When the •Ga≡N3 defect near the interface of SiO<sub>2</sub> on polar-face GaN (0.7 Å into the GaN from interface 1, the Ga face, (0001), of GaN against SiO2, total charge 0, reaction: among the atoms of Ga-H + NH3, a step that breaks Ga-H and N-H and forms Ga-N and H-H) is calculated with r2SCAN+rVV10 (remark: one path at one site in one model; a more direct path may be much lower; not checked against measurements), the energy of the transition state relative to the neutral passivated site alone and NH3 in the gas is -0.27 eV.